First-principles data

| Compound | Space group | Method | Mean distance from Os to its 6 nearest neighbours [Å] | Mean distance from Ru to its 6 nearest neighbours [Å] |
|---|---|---|---|---|
| Ru3OsP2O10 | C2/m | r2SCAN | 2.086 | 2.090 |